DFT results

compound, system, method, remark, NQCC C_Q for ¹⁷O [MHz]
InGaZnO4 in the amorphous state, "O atom (bonded to 2 In, 1 Ga and 1 Zn; 3.44 Å from the defect) at an O vacancy holding one H (charge -1; as H on metal; the missing O was bonded to 3 In and 1 Ga; nearest metals Ga at 1.5 Å, Zn at 1.9 Å, Ga at 2.2 Å, Zn at 3.2 Å and Ga at 3.3 Å)", HSE06 on r²SCAN geometries, "such values missed their lab check; a learned potential made the glass; metals trap two of the electrons, and in HSE06 such forms are almost never as stable as charge +1", 2.12